Si(001)-2x1:H, reaction GeCl4(g) + H* → GeCl3* + HCl(g) (exchange with a surface group; the two bonds swap partners) at a surface Si atom, lateral cell area of 2.36 nm² | transition-state theory on rev-vdW-DF2//r²SCAN+rVV10 (remark: not checked against measurements) | log10 of the rate of crossing the barrier in s⁻¹ (from the gas at 1 Torr, per free site, 400 °C): -6.1 | log10 of the rate of crossing the barrier in s⁻¹ (from the gas at 1 Torr, per free site, 600 °C): -4.0 | log10 of the rate of crossing the barrier in s⁻¹ (from the gas at 1 Torr, per free site, 800 °C): -2.6 | log10 of the rate of crossing the barrier in s⁻¹ (from the gas at 1 Torr, per free site, 1000 °C): -1.6 | log10 of the rate constant of crossing the barrier in s⁻¹ (from the adsorbed state, 400 °C): 2.9 | log10 of the rate constant of crossing the barrier in s⁻¹ (from the adsorbed state, 600 °C): 5.3
Si dangling bond (three O back bonds) near the SiO₂/Si(001) interface (model 2), 2.6 Å into the amorphous SiO2 from interface 1, total charge 0, reaction: Si• + H2 → Si-H + H | LC-ωPBE (remark: one path at one site in one model; the products have a lower arrangement; the same calculation in HSE06 missed its lab check) | reverse barrier: 0.38 eV